We ran PBEsol+DMFT on RuSn [Pm-3m] and found that its maximum long-time d-shell magnetic moment in the paramagnetic phase is 0.062 μB, its largest instantaneous d-electron local moment is 1.430 μB and its m*/m_band is 1.145. When OTi6 [P-31m] (+3.6% uniaxial strain along [0001], other dimensions held) is calculated with PBEsol+DMFT, the maximum long-time d-shell magnetic moment in the paramagnetic phase is 0.136 μB, the largest instantaneous d-electron local moment is 1.655 μB and the m*/m_band is 1.269. When BMn2 [I4/mcm] is calculated with PBEsol+DMFT, the maximum long-time d-shell magnetic moment in the paramagnetic phase is 0.329 μB, the largest instantaneous d-electron local moment is 1.976 μB and the m*/m_band is 1.459. We ran PBEsol+DMFT on Cr4N [Cmmm] (at 7.5 GPa) and found that its maximum long-time d-shell magnetic moment in the paramagnetic phase is 0.461 μB, its largest instantaneous d-electron local moment is 2.085 μB and its m*/m_band is 1.470. When PdPt3 [I4/mmm] is calculated with PBEsol+DMFT, the maximum long-time d-shell magnetic moment in the paramagnetic phase is 0.081 μB, the largest instantaneous d-electron local moment is 0.788 μB and the m*/m_band is 1.028. We ran PBEsol+DMFT on Rh5Ru [P2/m] and found that its maximum long-time d-shell magnetic moment in the paramagnetic phase is 0.205 μB, its largest instantaneous d-electron local moment is 1.643 μB and its m*/m_band is 1.223. We ran PBEsol+DMFT on As2La2O2PdZn [P-4m2] (+1.6% biaxial strain in the (110) plane) and found that its maximum long-time d-shell magnetic moment in the paramagnetic phase is 0.058 μB, its largest instantaneous d-electron local moment is 0.768 μB and its m*/m_band is 1.026. When Co2Ga3Mn [P4/mmm] is calculated with PBEsol+DMFT, the maximum long-time d-shell magnetic moment in the paramagnetic phase is 2.816 μB and the largest instantaneous d-electron local moment is 3.155 μB. When Pd3V [Pm-3m] is calculated with PBEsol+DMFT, the maximum long-time d-shell magnetic moment in the paramagnetic phase is 1.752 μB, the largest instantaneous d-electron local moment is 2.454 μB and the m*/m_band is 2.614. We ran PBEsol+DMFT on PdV [P4/mmm] and found that its maximum long-time d-shell magnetic moment in the paramagnetic phase is 0.586 μB, its largest instantaneous d-electron local moment is 2.076 μB and its m*/m_band is 1.525. We ran PBEsol+DMFT on NiRhSi4 [R-3m] and found that its maximum long-time d-shell magnetic moment in the paramagnetic phase is 0.035 μB, its largest instantaneous d-electron local moment is 1.115 μB and its m*/m_band is 1.028. We ran PBEsol+DMFT on Fe2MoNiTa2 [C2/m] and found that its maximum long-time d-shell magnetic moment in the paramagnetic phase is 0.541 μB, its largest instantaneous d-electron local moment is 1.881 μB and its m*/m_band is 1.463. When CaPt2SnTi [I-4m2] is calculated with PBEsol+DMFT, the maximum long-time d-shell magnetic moment in the paramagnetic phase is 0.240 μB, the largest instantaneous d-electron local moment is 1.652 μB and the m*/m_band is 1.137. We ran PBEsol+DMFT on RuTa [Cmmm] and found that its maximum long-time d-shell magnetic moment in the paramagnetic phase is 0.069 μB, its largest instantaneous d-electron local moment is 1.500 μB and its m*/m_band is 1.067. When Mn3Si [P4/mmm] is calculated with PBEsol+DMFT (remark: doubtful: the cells may differ in a second way, such as a distortion that only some of them made, so their differences needn't come from the stated change), the maximum long-time d-shell magnetic moment in the paramagnetic phase is 1.749 μB. We ran PBEsol+DMFT on NbW [Cmmm] and found that its maximum long-time d-shell magnetic moment in the paramagnetic phase is 0.075 μB, its largest instantaneous d-electron local moment is 1.711 μB and its m*/m_band is 1.046.